crystal, symmetry, case, theory, average outward breathing displacement of the defect's nearest neighbours [Å], max. displacement of host atoms [Å]
rhombohedral ZrSrN2, "R-3m, No. 166", "neutral Zr monovacancy (V_Zr), 28-atom cell", LDA, 0.306, 0.316
hexagonal WNbSe4, "P-6m2, No. 187", "neutral W monovacancy (V_W), 24-atom cell", PBE+D3(BJ), 0.007, 0.069